Computed values

compound; symmetry; case; method; remark; result
Mn3N (11-20); P-6m2; 3.8 Å thick film; DFT (r2SCAN); doubtful; "mean NN distance 2.034 Å; slab thickness d between the centres of the outermost atoms 2.946 Å; separation of the closest pair of atoms 1.893 Å"
BiBaLi (100); P4/nmm; 12.4 Å thick film; DFT (PBEsol); -; "mean NN distance 3.002 Å; slab thickness d between the centres of the outermost atoms 12.11 Å; separation of the closest pair of atoms 2.708 Å"
ordered In0.6Al0.4P (110); C2/m; 14.1 Å thick film; DFT (PBEsol); -; "mean NN distance 2.482 Å; slab thickness d between the centres of the outermost atoms 14.03 Å; separation of the closest pair of atoms 2.344 Å"
CaPdBi; -; (110) film, about 7 Å thick, with Sr for the outermost Ca; DFT (PBEsol); -; "mean NN distance 2.830 Å; thickness d from the bottommost to the topmost atom 5.234 Å; minimum distance d_min from a substitution site to any atom in the rest of the slab 3.013 Å"
YCu4P2; P42/mnm; (001) surface, 3.7 Å film; DFT (r2SCAN); -; "mean NN distance 2.354 Å; slab thickness d between the centres of the outermost atoms 1.986 Å; separation of the closest pair of atoms 2.273 Å"
SnFBr; P21/m; sheet, 2 layers; r2SCAN+rVV10; -; "mean NN distance 2.380 Å; thickness d from the bottommost to the topmost atom 9.021 Å; average layer spacing d_avg 5.609 Å"
MoCuO4 (110); Cmcm; 14.4 Å thick film; DFT (r2SCAN); -; "mean NN distance 1.786 Å; slab thickness d between the centres of the outermost atoms 12.82 Å; separation of the closest pair of atoms 1.711 Å"
Nb3Ti4 (110); I4/mmm; 4.6 Å thick film; DFT (r2SCAN); -; "mean NN distance 2.616 Å; slab thickness d between the centres of the outermost atoms 2.220 Å; separation of the closest pair of atoms 2.612 Å"
AlZnAuSc; -; (110) film, t ≈ 9 Å, outermost Zn atoms replaced with Li; DFT (PBEsol); -; "mean NN distance 2.687 Å; thickness d from the bottommost to the topmost atom 9.194 Å; minimum distance d_min from a substitution site to any atom in the rest of the slab 2.739 Å"
In3PtY4 (110); P4/mmm; 5.0 Å thick film; DFT (r2SCAN); -; "mean NN distance 3.057 Å; slab thickness d between the centres of the outermost atoms 2.723 Å; separation of the closest pair of atoms 2.764 Å"
Ga2Al3N5; C2/m; (010) surface, 8.2 Å film; hybrid DFT (HSE06); -; "mean NN distance 2.018 Å; slab thickness d between the centres of the outermost atoms 6.239 Å; separation of the closest pair of atoms 1.987 Å"
Al2IrHf (010); Cmcm; 19.1 Å thick film; DFT (r2SCAN); -; "mean NN distance 2.551 Å; slab thickness d between the centres of the outermost atoms 17.03 Å; separation of the closest pair of atoms 2.480 Å"